DFT results

When the (111) surface of Sn2Nb2O7 (C2/c) is calculated with r²SCAN+rVV10, the E$_{surf}$ is 0.81 J/m².

We ran DFT (r2SCAN) on the (210) surface of Ti16NbRu15 (Fm-3m) and found that its E$_{surf}$ is 3.01 J/m².

When a (10$\bar{1}$0)-oriented YHfRe$_{4}$ surface (P6$_{3}$mc) is calculated with DFT (r2SCAN), the E$_{surf}$ is 2.56 J/m².

When a (103)-oriented La$_{2}$MgO$_{2}$Se$_{2}$ surface (P4$_{2}$/nmc) is calculated with r²SCAN+rVV10, the E$_{surf}$ is 0.92 J/m².

We ran DFT (r2SCAN) on a (103)-oriented RhIrSb surface (Pnma) and found that its E$_{surf}$ is 1.27 J/m².

We ran DFT (r2SCAN) on a (111)-oriented Pd$_{6}$SiAs surface (Pmc2$_{1}$) and found that its E$_{surf}$ is 1.35 J/m².

When a (11$\bar{2}$0)-oriented Pt$_{3}$Te$_{8}$ surface (R$\bar{3}$) (another termination) is calculated with DFT (r2SCAN), the E$_{surf}$ is 0.29 J/m².

We ran DFT (r2SCAN) on a (10$\bar{1}$0)-oriented gamma-Ni$_{31}$Si$_{12}$ surface (spin polarization neglected) and found that its E$_{surf}$ is 2.14 J/m².